DFT results

an extra H atom in amorphous Ta4N, in one cell, at the most stable site, with nearby atoms Ta 1.95, Ta 1.98, Ta 2.06, Ta 2.09 Å away by r2SCAN meta-GGA (remark: a learned potential made the glass) → frequency of the lowest of three localized H vibrations with the host held fixed 724 cm-1, frequency of the second-lowest of the three hydrogen vibrational modes with the host held fixed 1221 cm-1, vibration frequency of the stiffest of the three hydrogen modes in a static host 1287 cm-1
transition state of H penetration into the stepped Ir(211) surface, Γ_H = 15.1 nm⁻² (11 atoms per cell), only the most weakly bound adatom displaced, between the most stable site 0–2.15 Å deep and the most stable site 2.15–4.3 Å deep by rev-vdW-DF2 → lower of the two H vibrational frequencies perpendicular to the path (host atoms fixed) 1618 cm-1, vibrational wavenumber of H in the frozen host (upper of two modes normal to the path) 1657 cm-1
transition state of hydrogen in-diffusion at the Si–Ti-terminated TiSi(210) surface, axes b < c < a, the most weakly bound atom of an adsorbed layer of 10.3 H atoms/nm² (10 per cell), with the others left on the surface, between its most stable site on the surface and that up to 2.15 Å deep by rev-vdW-DF2 (remark: the saddle leads to a state with another adatom moved) → lower of the two H vibrational frequencies perpendicular to the path (host atoms fixed) 1375 cm-1, vibrational wavenumber of H in the frozen host (upper of two modes normal to the path) 1763 cm-1